AsPdRu in F-43m, Vac_Pd× defect, 48-atom cell, from the pure elements
functional: HSE06
remark: doubtful: it includes the strain energy of another functional's geometry
formation energy: 1.63 eV

Hg₃SSeTe in Imm2, Se_Te× defect, 30-atom cell, from the pure elements
functional: r2SCAN
formation energy: -0.17 eV

IrLa₆O₁₂ in R-3, Vac_La× defect, 38-atom cell, from the pure elements
functional: MACE-MPA-0 (machine-learned potential)
formation energy: 11.07 eV

CuInNi₄ in F-43m, Oᵢ× defect, 24-atom cell, from the pure elements
functional: PBEsol
remark: not the ground state; doubtful
formation energy: -0.42 eV

InGa6AlN8 in F-43m, neutral N vacancy (next to 1 Al and 3 Ga), 32-atom cell, from the pure elements
functional: HSE06
remark: doubtful: it includes the strain energy of another functional's geometry
formation energy: 4.48 eV

In2CuMnS4 in I-42m, neutral In vacancy, 32-atom cell, from the pure elements
functional: r2SCAN
formation energy: -1.29 eV

MgPd2As in Pnma, neutral Pd-on-Mg antisite, 32-atom cell, from the pure elements
functional: PET-MAD-S 1.6 (machine-learned potential)
formation energy: 1.18 eV

AgAlAu₂Te₄ in I-42m, Vac_Ag× defect, 32-atom cell, from the pure elements
functional: r2SCAN
formation energy: 0.73 eV

As₆Ga₇InP₂ in Cmm2, In_Ga× defect (site 1 of 5), 32-atom cell, from the pure elements
functional: r2SCAN
formation energy: 0.25 eV

Na3Ba3SbBi2 in P31m, neutral O interstitial, 27-atom cell, from the pure elements
functional: MACE-MPA-0+D3(BJ) (machine-learned potential)
formation energy: -2.94 eV

LaRu₄Y in F-43m, Vac_Ru× defect, 24-atom cell, from the pure elements
functional: optPBE-vdW
remark: doubtful: it includes the strain energy of another functional's geometry
formation energy: 1.21 eV

Sn2PtS2Se4 in P3m1, neutral Se vacancy (site 2 of 4), 36-atom cell, from the pure elements
functional: HSE06
remark: doubtful: it includes the strain energy of another functional's geometry
formation energy: 1.33 eV

MgPd6Zn5 in Cmmm, neutral Mg-on-Zn antisite (site 3 of 3), 36-atom cell, from the pure elements
functional: PBEsol
formation energy: -0.27 eV

Ag₉Bi₂Y in P-1, Vac_Bi× defect, 36-atom cell, from the pure elements
functional: vdW-DF2
remark: doubtful: it includes the strain energy of another functional's geometry
formation energy: -0.34 eV

Al₄As₃Ga₄N₅ in Cm, Vac_Al× defect (next to 2 N), 32-atom cell, from the pure elements
functional: vdW-DF-cx
remark: doubtful: it includes the strain energy of another functional's geometry
formation energy: 2.06 eV

Al₂GaN₆Sc₃ in P-3m1, Al_Ga× defect, 48-atom cell, from the pure elements
functional: PBEsol
formation energy: -2.28 eV